Q: What does r2SCAN give for a (102) slab of Pd4GaSi in #26 (slab: large)?
A: The adsorption energy of H by r2SCAN is -0.59 eV, the adsorption energy of S by r2SCAN is -1.419 eV and the adsorption energy of H less that of S by r2SCAN is 0.83 eV.

Q: What does r2SCAN give for Hf5Si4 in P41212?
A: The elongation of the equilibrium shape is 1.05, the flatness of the equilibrium shape is 1, the share of the equilibrium shape on its main form of face is 36 %, the mean surface energy of the equilibrium shape is 2.045 J/m², the formation energy of a 5 nm particle is -0.564 eV per atom and the sphericity of the equilibrium shape is 0.97.

Task: estimate the r2SCAN result for ScPt2Si in #63.
Answer: volume 15.9 Å³ per atom

Q: What does HSE06 give for Ag4TeSe5 in #2?
A: The calculated band gap is 0.84 eV.

Q: What does r2SCAN give for CaPt4Si2 in Pnma?
A: The formation energy is -0.89 eV per atom.

Q: What does r2SCAN give for TiAuAl in #194?
A: The largest atomic moment is 0.81 μB, the magnetisation is 0.00 T, the size of the spin polarisation at Fermi level is 0.00 % and the lead of parallel spins over the best other order is -13 meV per magnetic atom.

Q: What does r2SCAN give for Mn2GeO4 in Imma?
A: The elongation of the equilibrium shape is 1.1, the flatness of the equilibrium shape is 1.05, the share of the equilibrium shape on its main form of face is 47 % and the formation energy of a 5 nm particle is -1.826 eV per atom.

Task: estimate the HSE06 result for Dy4Te3S4 in #12 (remark: 4f levels left out).
Answer: calculated band gap 2.12 eV